Calculated properties

[r2SCAN] SiC [F-43m], N on Si's site at the Si core of the 90° Shockley partial, Burgers vector 1/6⟨112⟩, line along ⟨110⟩, glide plane (111), core structure: glide set, with the double-period reconstruction, one defect per 12.3 Å of line: distance from N to its nearest atom (at the core, charge +1) = 1.50 Å, Löwdin charge of N (at the core, charge +1) = -0.44 e, distance of its best site from the core's centre (charge +1) = 1.3 Å, excess Voronoi volume of its best site in the clean core (charge +1) = 10.9 %
[PBEsol] cubic tantalum metal [Im-3m], nitrogen interstitial at a screw dislocation with Burgers vector b = 1/2⟨111⟩, Burgers vector b = 1/2⟨111⟩, ξ = ⟨111⟩, linear defect density of 1 per 8.5 Å: distance from N to its nearest atom (in the bulk) = 2.01 Å, Löwdin charge of N (in the bulk) = -0.58 e